At the SCAN+rVV10 level, an Ag2I4Te(101) slab (space group I4/m) (11.0 Å film) (remark: doubtful: it includes the strain energy of another functional's geometry) shows an E_surf of 0.15 J/m². According to DFT-PBEsol, a PSr2(11-20) slab (space group R-3m) (8.8 Å film) has a density of states N(E) averaged over approximately E_F ± 0.2 eV of 0.367 states/eV per atom. According to DFT-r2SCAN, Al2IrMg4Pt (space group P-6m2) has a heat of formation of -0.66 eV atom⁻¹. At the MS-B86bl level, an AlPd2Sc4(0001) slab (space group R-3m) (22.0 Å film) (remark: doubtful: the cell isn't fully relaxed) shows a calculated band gap E_g of 0.00 eV. According to PET-MAD-S 1.6 (machine-learned potential), La3O6Y (space group Cm) has a ΔH_mix relative to La2O3 (P-3m1) and Y2O3 (P-3m1) of 21.39 meV/atom. According to DFT-HSE06, Bi substituting for Sn (next to 3 Ge and 1 Si) in Sn2Ge7Si3 (space group Cm) (1 in 6) (remark: doubtful) has a ΔE_sub of 1.07 eV. At the DFT-r2SCAN level, La2Pd6Al (space group P-3m1) shows a density of states N(E) averaged over approximately E_F ± 0.2 eV of 0.279 states/eV per atom. According to r2SCAN+D3(BJ), S4TaTe2W2 (space group Cm) has a ρ of 8.190 g cm⁻³, an avg. NN distance r_NN of 2.478 Å, an a of 13.14 Å, a b-axis lattice constant of 3.348 Å, a cell parameter along the c axis of 10.17 Å and a conventional unit-cell parameter β of 122.4 °. According to r2SCAN+rVV10, an Ir-on-Co substitution (IrCo) in Al5CoNb (space group P4/mmm) (1 in 4) has a density of states N(E) averaged over approximately E_F ± 0.4 eV of 0.439 states/eV per atom. At the HLE17 level, a Ge-on-Ga substitution (GeGa) (6-fold site) in AlGa8Ni6 (space group R-3) (1 in 16) shows a density of states N(E) averaged over approximately E_F ± 0.4 eV of 0.278 states/eV per atom. At the rVV10 level, a sheet of In2SSeTe (space group Cm) (2 layers) shows a cleaving energy of 0.31 J/m². According to GW (G0W0@r2SCAN), V substituting for Se in Li4SeO5 (space group C2/c) (1 in 4) has a calculated largest energy gap near the Fermi level of 3.184 eV and a calculated E_LUMO − E_HOMO of 2.183 eV.